RPBE//rev-vdW-DF2 run on the reaction AlH3Cl* → AlH3* + Cl* on Al-terminated NiAl(100) finished: activation energy (E_a) relative to the adsorbed reactant state = 0.46 eV
RPBE//rev-vdW-DF2 run on reaction Co(CO)4* → Co(CO)3* + CO* on Co/Si-terminated CoSi(100) precovered with 12.8 H per nm², in-plane cell area 1.17 nm² (remark: the layer rearranges into a higher form than its reference, and a lower one may exist; it may split as it lands; further bonds break past the saddle; the reactant is unbound in this method, so this means little) finished: activation energy (E_a) relative to the adsorbed reactant state = 0.44 eV